DFT (PBEsol) run on Be2SnPbPAs3 (#1) finished: density of states within about 0.4 eV of the Fermi energy = 0.066 states/eV per atom, mixing enthalpy with respect to C2 Be2Sn2PAs3 and C2 Be2Pb2PAs3 = 1.249 meV atom⁻¹
DFT (PBEsol) run on MgAuCuO4 (#74), Li substituting for Mg (LiMg), 1-in-4 replacement (remark: doubtful: it relaxed to a cell whose proportions differ from the given one's by over 8%) finished: calculated max. energy gap near EF = 0.317 eV, calculated energy gap between occupied and unoccupied states = 0.000 eV
HISS run on Ga2AlB2P5(0 1 0) surface (#8), thickness t = 5.3 Å finished: VBM depth below vacuum = 6.11 eV
DFT (PBEsol) run on titanium aluminide (TiAl) (#156), neutral Al self-interstitial (Al_i), 40-atom supercell, Al-rich conditions (remark: doubtful: a label or description may not fit the structure that was computed) finished: defect formation energy = 2.28 eV
DFT (PBEsol) run on wolframite-type iron(II) molybdate(1 1 0) surface (#13), thickness t = 7.1 Å finished: vacuum work function = 5.44 eV
HSE06+D3 run on ScTeI (#59), two-dimensional crystal, 3L (remark: doubtful) finished: me* = 0.46 m_0
hybrid DFT (HSE06) run on NbV2Mo (P4/mmm), neutral Nb-on-Mo antisite, 32-atom cell, from the pure elements (remark: doubtful: it includes the strain energy of another functional's geometry) finished: defect formation energy = 0.49 eV
r²SCAN+rVV10 run on SrZrGeO5 (#15), Bi substituting for Zr (BiZr), 1-in-4 replacement finished: calculated max. energy gap near EF = 2.353 eV, calculated energy gap between occupied and unoccupied states = 0.489 eV
HSEsol run on A15 V3Co, Cu substituting for Co (Cu_Co), 1-in-8 replacement finished: density of states within about 0.4 eV of the Fermi energy = 0.630 states/eV per atom
DFT (PBEsol) run on Mg2Rh4AlSi (P4/mmm) finished: density of states within about 0.4 eV of the Fermi energy = 0.186 states/eV per atom
hybrid DFT (HSE06) run on Hf2TiVO8 (#47), neutral O vacancy (Vac_O) (next to 1 Hf and 2 Ti), calculated in a cell of 36 atoms (remark: doubtful: the moment doesn't fit the electron count, so bands are partly filled on this k-mesh) finished: calculated max. energy gap near EF = 0.899 eV, calculated energy gap between occupied and unoccupied states = 0.000 eV, total spin moment per cell = 4.333 μB, maximum local spin moment = 1.504 μB
rVV10 run on VPtSe3Te (#6), two-dimensional crystal, number of layers: 1 finished: cleavage energy Ecl = 0.48 J m-2
DFT (PBEsol) run on Al6B2N2AsP5 (P1) (remark: doubtful: it relaxed to a cell whose proportions differ from the given one's by over 8%) finished: mixing enthalpy with respect to Cm Al3BNP3 and Cm Al3BNAs3 = -19.48 meV atom⁻¹
hybrid DFT (HSE06) run on Y3Rh2Sn, slab model of the (101) surface, about 10 Å thick, orientation given in the ordered crystal's axes, with cobalt in place of the outermost rhodium finished: calculated electronic band gap = 0.00 eV
DFT (PBEsol) run on Ti2TaCo3 (P4/mmm), (101) surface, 5.5 Å film finished: vacuum work function = 3.98 eV
optB88-vdW run on CuAu-ordered copper indium sulfide (#115) finished: calculated energy gap between occupied and unoccupied states = 0.000 eV
SevenNet-0+D3(BJ) (machine-learned potential) run on MgCd2ZnTe4 (#25), neutral Mg vacancy (VMg), 32-atom cell, chemical potentials of the pure elements finished: defect formation energy = 2.25 eV
DFT (r2SCAN) run on MnFe2Ga (Immm) finished: formation energy from the elements = -0.07 eV atom⁻¹
optB88-vdW run on Y5PdIn4 (P4/mmm), (101) surface, 13.8 Å film finished: density of states within about 0.2 eV of the Fermi energy = 0.868 states/eV per atom
DFT (r2SCAN) run on LaRhGe(1 1 0) surface (#109), thickness t = 4.6 Å finished: density of states within about 0.2 eV of the Fermi energy = 0.866 states/eV per atom
AM05 run on LaCo2BP (I4mm) finished: density of states within about 0.4 eV of the Fermi energy = 0.632 states/eV per atom
HSEsol run on Y4Ni3Ga (#25) finished: density of states within about 0.4 eV of the Fermi energy = 0.597 states/eV per atom
r²SCAN+rVV10 run on chalcopyrite zinc silicon phosphide (#122), Mn substituting for Si (MnSi), 1-in-10 replacement finished: substitution energy = 1.27 eV
hybrid DFT (HSE06) run on Zr4GaSnC2(11-20) surface (#187), thickness t = 5.0 Å (remark: doubtful) finished: density of states within about 0.2 eV of the Fermi energy = 0.519 states/eV per atom